DFT results

Calculations on Rh₂Ni₃Co (C2/m) with r2SCAN meta-GGA yield an electrons per atom (filled shells, Co 3d) of 7.6, a band centre from the Fermi level (filled shells, Co 3d) of -2.98 eV, an electrons per atom (filled shells, Ni 3d) of 8.8, a band centre from the Fermi level (filled shells, Ni 3d) of -2.27 eV, an electrons per atom (filled shells, Rh 4d) of 8.3 and a band centre from the Fermi level (filled shells, Rh 4d) of -3.19 eV.
With r2SCAN meta-GGA, we obtain for CaNi2In (Pmma) an electrons per atom (filled shells, Ni 3d) of 8.9, a band centre from the Fermi level (filled shells, Ni 3d) of -1.66 eV, an electrons per atom (filled shells, In 5s) of 1.4, a band centre from the Fermi level (filled shells, In 5s) of -5.82 eV, an electrons per atom (filled shells, In 5p) of 2.6 and a band centre from the Fermi level (filled shells, In 5p) of -2.48 eV.
Calculations on Bi₂Ni₄ZrHf₂Sb₂ (I-42m) with r2SCAN meta-GGA yield an electrons per atom (filled shells, Bi 6s) of 1.6, a band centre from the valence band top (filled shells, Bi 6s) of -11.50 eV, an electrons per atom (filled shells, Bi 6p) of 3.6, a band centre from the valence band top (filled shells, Bi 6p) of -3.30 eV, an electrons per atom (filled shells, Sb 5s) of 1.6 and a band centre from the valence band top (filled shells, Sb 5s) of -9.74 eV.
Calculations on In₂Ni₂Mg₇ (Immm) with r2SCAN meta-GGA yield an electrons per atom (filled shells, Ni 3d) of 9.1, a band centre from the Fermi level (filled shells, Ni 3d) of -1.59 eV, an electrons per atom (filled shells, In 5s) of 1.5, a band centre from the Fermi level (filled shells, In 5s) of -5.76 eV, an electrons per atom (filled shells, In 5p) of 3.3 and a band centre from the Fermi level (filled shells, In 5p) of -2.66 eV.
Calculations on EuRbP₄O₁₂ (P2₁/c) with r2SCAN meta-GGA yield an electrons per atom (filled shells, P 3p) of 1.1, a band centre from the valence band top (filled shells, P 3p) of -5.55 eV, an electrons per atom (filled shells, O 2p) of 5.0 and a band centre from the valence band top (filled shells, O 2p) of -2.78 eV.
With r2SCAN meta-GGA, we obtain for Al₂SrTeO₆ (C2/c) an electrons per atom (filled shells, Al 3p) of 0.7, a band centre from the valence band top (filled shells, Al 3p) of -3.75 eV, an electrons per atom (filled shells, Te 5s) of 1.4, a band centre from the valence band top (filled shells, Te 5s) of -8.24 eV, an electrons per atom (filled shells, Te 5p) of 1.8 and a band centre from the valence band top (filled shells, Te 5p) of -4.81 eV.
With r2SCAN meta-GGA, we obtain for ZnPt₆Pd (P4/mmm) an electrons per atom (filled shells, Pd 4d) of 9.3, a band centre from the Fermi level (filled shells, Pd 4d) of -2.79 eV, an electrons per atom (filled shells, Pt 5d) of 9.0, a band centre from the Fermi level (filled shells, Pt 5d) of -3.37 eV, an electrons per atom (filled shells, Zn 3d) of 10 and a band centre from the Fermi level (filled shells, Zn 3d) of -7.26 eV.
With r2SCAN meta-GGA, we obtain for GdNpRu2 (P4/mmm) an electrons per atom (filled shells, Gd 5d) of 2.1, a band centre from the Fermi level (filled shells, Gd 5d) of -2.12 eV, an electrons per atom (filled shells, Gd 4f) of 7.0, a band centre from the Fermi level (filled shells, Gd 4f) of -4.82 eV, an electrons per atom (filled shells, Np 6d) of 2.6 and a band centre from the Fermi level (filled shells, Np 6d) of -2.88 eV.
Calculations on Mg4Pd3Pt2 (P-3m1) with r2SCAN meta-GGA yield an electrons per atom (filled shells, Pd 4d) of 9.6, a band centre from the Fermi level (filled shells, Pd 4d) of -2.81 eV, an electrons per atom (filled shells, Pt 5d) of 9.4 and a band centre from the Fermi level (filled shells, Pt 5d) of -3.11 eV.
Calculations on PtK₂FrO₂ (Pnnm) with r2SCAN meta-GGA yield an electrons per atom (filled shells, K 3p) of 5.9, a band centre from the valence band top (filled shells, K 3p) of -14.50 eV, an electrons per atom (filled shells, Pt 5d) of 8.6, a band centre from the valence band top (filled shells, Pt 5d) of -2.67 eV, an electrons per atom (filled shells, O 2p) of 5.1 and a band centre from the valence band top (filled shells, O 2p) of -3.29 eV.
With r2SCAN meta-GGA, we obtain for Bi₂ErO₄Br (P4/mmm) an electrons per atom (filled shells, Er 5d) of 1.1, a band centre from the valence band top (filled shells, Er 5d) of -3.13 eV, an electrons per atom (filled shells, Bi 6s) of 1.7, a band centre from the valence band top (filled shells, Bi 6s) of -8.33 eV, an electrons per atom (filled shells, Bi 6p) of 1.4 and a band centre from the valence band top (filled shells, Bi 6p) of -3.53 eV.
With r2SCAN meta-GGA, we obtain for In₉Zn₂Ba (P6/mmm) an electrons per atom (filled shells, Ba 5p) of 6.0, a band centre from the Fermi level (filled shells, Ba 5p) of -14.71 eV, an electrons per atom (filled shells, Zn 3d) of 9.9, a band centre from the Fermi level (filled shells, Zn 3d) of -8.01 eV, an electrons per atom (filled shells, In 5s) of 1.3 and a band centre from the Fermi level (filled shells, In 5s) of -4.95 eV.
With r2SCAN meta-GGA, we obtain for PtSmGe (Pmmn) an electrons per atom (filled shells, Sm 5d) of 2.1, a band centre from the Fermi level (filled shells, Sm 5d) of -2.93 eV, an electrons per atom (filled shells, Pt 5d) of 9.0, a band centre from the Fermi level (filled shells, Pt 5d) of -3.62 eV, an electrons per atom (filled shells, Ge 4s) of 1.4 and a band centre from the Fermi level (filled shells, Ge 4s) of -9.05 eV.
Calculations on Fe4Ir2GaSi (P-4m2) with r2SCAN meta-GGA yield an electrons per atom (filled shells, Fe 3d) of 6.7, a band centre from the Fermi level (filled shells, Fe 3d) of -2.76 eV, an electrons per atom (filled shells, Ir 5d) of 8.1, a band centre from the Fermi level (filled shells, Ir 5d) of -3.74 eV, an electrons per atom (filled shells, Ga 4s) of 1.2 and a band centre from the Fermi level (filled shells, Ga 4s) of -8.15 eV.
Calculations on In₂Nb₃ScC₂ (P3m1) with r2SCAN meta-GGA yield an electrons per atom (filled shells, Sc 3d) of 1.8, a band centre from the Fermi level (filled shells, Sc 3d) of -2.27 eV, an electrons per atom (filled shells, Nb 4d) of 4.1, a band centre from the Fermi level (filled shells, Nb 4d) of -2.95 eV, an electrons per atom (filled shells, In 5s) of 1.1 and a band centre from the Fermi level (filled shells, In 5s) of -5.62 eV.
Calculations on BiGaBa₂P (P2₁/m) with r²SCAN+rVV10 yield an electrons per atom (filled shells, Ba 5p) of 6.0, a band centre from the Fermi level (filled shells, Ba 5p) of -13.91 eV, an electrons per atom (filled shells, Ga 4s) of 1.3, a band centre from the Fermi level (filled shells, Ga 4s) of -6.85 eV, an electrons per atom (filled shells, Ga 4p) of 2.4 and an electrons per atom (filled shells, Bi 6s) of 1.7.